DFT results

HfZrIr2W2 in Imm2 was studied in r²SCAN (remark: doubtful: the cell and its end members may not have kept one structure), where its mixing energy relative to HfZrW4 and HfZrIr4 in the F-43m structure equals -71.65 meV atom⁻¹.